Simulation summary

Within r²SCAN+rVV10, monoclinic Pa₃RbS₆ (P2₁/m, #11) is found to have a S 3p-band center vs. EF (occupied states) of -4.11 eV.

K3Sc2PaTe6 (C2/m) was studied in r²SCAN+rVV10, where its Pa 5f-band center vs. EF (occupied states) equals -1.08 eV, its per-atom electron population of the occupied Te(5s) states equals 1.7, its Te 5s-band center vs. EF (occupied states) equals -11.78 eV, its per-atom electron population of the occupied Te(5p) states equals 4.8 and its Te 5p-band center vs. EF (occupied states) equals -3.39 eV.

monoclinic K₂NpPd₂Se₄ (C2/m, #12) was studied in r²SCAN+rVV10, where its Np 5f-band center vs. EF (occupied states) equals -0.95 eV, its per-atom electron population of the occupied Se(4p) states equals 4.6 and its Se 4p-band center vs. EF (occupied states) equals -2.94 eV.

Within r²SCAN+rVV10, orthorhombic Ba₃Sb₄Tl₄ (Immm, #71) is found to have a Sb 5s-band center vs. EF (occupied states) of -8.69 eV, a per-atom electron population of the occupied Sb(5p) states of 3.9 and a Sb 5p-band center vs. EF (occupied states) of -1.95 eV.